{"compound": "tetragonal palladium sulfide", "system": "Al_{Pd} center (site 3 of 3), 1 in 16", "method": "r²SCAN", "a-axis lattice constant [Å]": 6.476, "lattice parameter c [Å]": 6.655, "mean distance between the dopant and its 4 nearest neighbours [Å]": 2.397, "ΔV/V (per-atom volumes) [%]": 0.357}
{"compound": "monoclinic YbH2O2Cl", "space_group": "P2_1/m, No. 11", "system": "(0 1 0)-oriented surface, 3.5 Å film", "method": "HSE03", "remark": "doubtful: it includes the strain energy of another functional's geometry", "surface formation energy [J/m^2]": 0.22}
{"compound": "beta-diniobium carbide", "method": "GGA-PBEsol", "enthalpy of formation [eV per atom]": -0.56, "expt.": "Nb2C (phase not stated): formation enthalpy -45.4 kcal/mol (298 K)"}
{"compound": "AgCuAsO4", "space_group": "I-4", "system": "Pt substituting for Ag, 1 in 4", "method": "HSE", "calculated E_LUMO − E_HOMO [eV]": 0.000, "total magnetic moment per cell [μB]": 3, "largest atomic spin magnetic moment [μB]": 0.757}